DFT results

crystal  system  method  remark  result
intermediate of the gas-phase ligand exchange RhCp(CO)2 + Al(CH3)3 → Rh(CH3)(CO)2 + Al(CH3)2Cp  singlet spin state, has both the bonds the reaction breaks and those it forms, lies off the path  PW6B95-D3(BJ)//ωB97X-D3(BJ)  not checked against measurements  enthalpy change from the free reactants at 298 K 15.8 kJ/mol
amorphous In-Ga-Zn oxide (In:Ga:Zn = 2:1:1)  In atom (bonded to 6 O; 3.14 Å from the defect) at interstitial H (charge -1; as H on metal; nearest metals Ga at 1.9 Å, In at 2.0 Å, Zn at 2.5 Å, In at 3.0 Å and In at 3.1 Å)  DFT (r2SCAN)  not checked against measurements; a learned potential made the glass; usually not the lowest form at this charge; without the cell's charged background, about 0.2 eV higher per unit of positive charge; with the core hole its sign may differ  In 1s binding energy shift in the initial-state approximation, relative to the In mean in the pristine film -0.66 eV; initial-state contribution to the In 1s binding energy shift, referenced to the same atom with no defect present -0.07 eV
4H-silicon carbide  Ca substitutional on C (Ca_C), Wyckoff 2b site with 4 Si neighbours, mean distance 1.88 Å, under the most favourable growth conditions, Δμ_Ca = -0.63 eV and Δμ_C = -0.03 eV relative to the elemental phases  r2SCAN with HSE06 band edges  not converged with the cell's size; an unsure finite-size correction; not checked against measurements  formation energy in the +4 charge state with the Fermi level at the valence band maximum 6.06 eV; formation energy in the +3 charge state with the Fermi level at the valence band maximum 6.47 eV
the gas-phase reaction NbF4(OEt) → NbF4 + OEt  -  CCSD(T)//PBE0-D3(BJ)  not checked against measurements  bond dissociation enthalpy at 298 K 392.6 kJ/mol